Q: What does DD-PBE0 give for interstitial O in amorphous In-Ga-Zn oxide (In:Ga:Zn = 1:2:1) (remark: a learned potential made the glass; not checked against measurements; it may sooner change its charge at some sites; a lower hop is often missed)?
A: The standard deviation over sites of the lowest single-hop barrier (charge -2, the spare oxide ion moves on) is 0.34 eV.

Task: estimate the r²SCAN result for interstitial O in amorphous In-Ga-Zn-O with an In:Ga:Zn atomic ratio of 3:1:1 (remark: a learned potential made the glass; not checked against measurements; it may sooner change its charge at most sites; a lower hop is often missed).
Answer: standard deviation over sites of the lowest single-hop barrier (charge -2, the spare oxide ion moves on) 0.34 eV and standard deviation over sites of the lowest single-hop barrier (charge 0, the O-O bond passes to another pair of O) 0.21 eV

Q: What does r²SCAN give for oxygen vacancy (V_O) in amorphous indium gallium zinc oxide with In:Ga:Zn = 1:3:2 (remark: a learned potential made the glass; not checked against measurements)?
A: The standard deviation over sites of the lowest single-hop barrier (charge +2, the vacancy moves) is 0.29 eV.

Q: What does DD-PBE0 give for interstitial F in amorphous In-Ga-Zn-O with an In:Ga:Zn atomic ratio of 1:1:2 (remark: a learned potential made the glass; not checked against measurements; a lower hop is often missed; one hop doesn't show how mobile it is)?
A: The standard deviation over sites of the lowest single-hop barrier (charge -1, F moves to another place) is 0.35 eV.

Task: estimate the r²SCAN result for substitutional hydrogen on an oxygen site, H_O, in amorphous indium gallium zinc oxide (In:Ga:Zn = 3:2:1) (remark: a learned potential made the glass; not checked against measurements; in r2SCAN it would probably ionise first at some sites).
Answer: standard deviation over sites of the lowest single-hop barrier (charge +1, from H on metal to a hydroxyl) 0.28 eV

Q: What does HISS give for fluorine interstitial (F_i) in low-density amorphous InGaZnO4, density 4.75 g/cc (remark: a learned potential made the glass; not checked against measurements; a lower hop is often missed; one hop doesn't show how mobile it is)?
A: The standard deviation over sites of the lowest single-hop barrier (charge -1, F moves to another place) is 0.50 eV.

Q: What does HISS give for H_i in a-In-Si-O (In:Si = 14:1) (remark: a learned potential made the glass; not checked against measurements; in r2SCAN it would probably ionise first at some sites)?
A: The standard deviation over sites of the lowest single-hop barrier (charge -1, H moves among the metals) is 0.34 eV.

Q: What does DD-PBE0 give for amorphous indium zinc oxide (1:2 In:Zn) with one O replaced by Cl (remark: a learned potential made the glass; not checked against measurements; a lower hop is often missed; one hop doesn't show how mobile it is)?
A: The standard deviation over sites of the lowest single-hop barrier (charge +1, Cl moves to another place) is 0.74 eV.

Q: What does HISS give for substitutional hydrogen on an oxygen site, H_O, in amorphous indium tin zinc oxide (In:Sn:Zn = 1:1:1) (remark: a learned potential made the glass; not checked against measurements; in r2SCAN it would probably ionise first at some sites)?
A: The standard deviation over sites of the lowest single-hop barrier (charge +1, from H on metal to a hydroxyl) is 0.33 eV and the standard deviation over sites of the lowest single-hop barrier (charge +1, H moves among the metals) is 0.54 eV.

Task: estimate the HSE06 result for an O vacancy holding one H in amorphous Sn-Zn oxide (Sn:Zn = 2:1) (remark: a learned potential made the glass; not checked against measurements; in r2SCAN it would probably ionise first at some sites).
Answer: standard deviation over sites of the lowest single-hop barrier (charge +1, from H on metal to a hydroxyl) 0.59 eV

Task: estimate the r²SCAN result for substitutional F at the O site in a-InGaZnO with In:Ga:Zn = 1:1:4 (remark: a learned potential made the glass; not checked against measurements; a lower hop is often missed; one hop doesn't show how mobile it is).
Answer: standard deviation over sites of the lowest single-hop barrier (charge +1, F moves to another place) 0.62 eV

Q: What does HISS give for H_i in a-In-Sc-O (In:Sc = 5:1) (remark: a learned potential made the glass; not checked against measurements; in r2SCAN it would probably ionise first at some sites)?
A: The standard deviation over sites of the lowest single-hop barrier (charge -1, H moves among the metals) is 0.36 eV.

Task: estimate the HSE06 (relaxed in HSE06) result for interstitial Cl in amorphous In-Ga-Zn-O with an In:Ga:Zn atomic ratio of 5:1:6 (remark: a learned potential made the glass; not checked against measurements; a lower hop is often missed; one hop doesn't show how mobile it is).
Answer: standard deviation over sites of the lowest single-hop barrier (charge -1, Cl moves to another place) 0.52 eV

Q: What does DD-PBE0 give for interstitial O in amorphous In-Ga-Zn-O with an In:Ga:Zn atomic ratio of 2:3:1 (remark: a learned potential made the glass; not checked against measurements; it may sooner change its charge at some sites; a lower hop is often missed)?
A: The standard deviation over sites of the lowest single-hop barrier (charge -2, the spare oxide ion moves on) is 0.29 eV.